First-principles data

| crystal | symmetry | system | theory | remark | surface formation energy [J/m2] |
|---|---|---|---|---|---|
| tetragonal Ag3MnS4 | I-42m | (100) surface plane, d_slab = 14.0 Å | DFT-LDA | doubtful: it includes the strain energy of another functional's geometry | 0.56 |